DFT (r2SCAN) run on LaCl₂F (C2/c, no. 15) finished: average Bader charge of La = 2.25 e, average Bader charge of Cl = -0.74 e, average Bader charge of F = -0.78 e
GW (G0W0 from r2SCAN) run on AlF3 (Pm-3m) finished: calculated bandgap = 13.37 eV [experiment: AlF3 (R-3c): band gap = 11.0 eV (approximate value)]
DFT (r2SCAN) run on Y₂IrCu (Fm3̄m, no. 225) finished: unscreened Drude plasma energy = 5.08 eV, first (lowest) plasmon energy = 10.72 eV, negative of the ratio of the real to the imaginary part of the permittivity at 633 nm = 0.21, solar absorptivity of the opaque material = 42 %, fraction of daylight transmitted by a 10-nm-thick film = 43 %, mean imaginary dielectric constant ε₂ due to interband transitions at wavelengths of 800 to 2500 nm = 30
DFT (r2SCAN) run on Er2Mo3O10(SeO3)2·H2O (P21/m) (remark: 4f levels left out) finished: band-gap shift per unit pressure = -38.6 meV/GPa, calculated hydrostatic deformation potential of the gap (dE_g/dlnV) = 3.01 eV, calculated change in the smallest direct energy gap per unit volumetric strain = 2.76 eV, bulk modulus = 77.9 GPa
r2SCAN + spin-orbit coupling run on Sr₃CaSn₄O₁₂ (Pm, no. 6) finished: valence-band spin-splitting energy = 0.00 meV, conduction band spin-splitting energy = 0.00 meV
DFT (r2SCAN) run on tetragonal KSbF₆ (P4₂/mcm, no. 132) finished: average Bader charge of K = 0.94 e, average Bader charge of Sb = 3.41 e, average Bader charge of F = -0.73 e
r2SCAN+rVV10 run on Cs₂HgNpCl₆ (Pmmn, no. 59) finished: E above hull = 116 meV per atom, cohesive energy = 3.55 eV per atom, crystallographic density Dx = 3.85 g/cm3, E_form (SOC) = -2.031 eV per atom
r2SCAN+rVV10 run on K2ZnGeTe4 (I-42m) finished: ΔEf = -0.72 eV per atom
DFT (r2SCAN) run on Y₂AuAl₆Si₄ (R3̄m, no. 166) finished: absorptive part of the interband relative permittivity at 3 eV = 16, absorptive part of the interband relative permittivity at 5 eV = 10
r2SCAN shifted to the HSE06 gap run on YMg₂PaS₆ (R3, no. 146) finished: absorption threshold for vertical transitions at α = 1 μm⁻¹ = 3.26 eV, calculated onset–gap separation (E_onset − E_gap) = 0.06 eV, absorption threshold for vertical transitions at α = 10 μm⁻¹ = 3.53 eV, direct-transition absorption coefficient α(589 nm) = 0.00 per μm, ideal solar cell efficiency η (thickness L = 0.5 μm, direct absorption) = 2.3 %
r2SCAN shifted to the HSE06 gap run on Ag2CrF8 (P-1) finished: index of refraction at 589 nm for light polarized 20° from the c-axis = 4.04, n(589 nm) at 40° from the b axis = 3.22, n (λ = 589 nm, E nearly ⊥ bc) = 6.72
r2SCAN+rVV10 run on Rb₂GeOTeSe (C2/m, no. 12) finished: average Bader charge of Rb = 0.81 e, average Bader charge of Ge = 1.44 e, average Bader charge of O = -1.30 e, average Bader charge of Te = -0.77 e, average Bader charge of Se = -1.00 e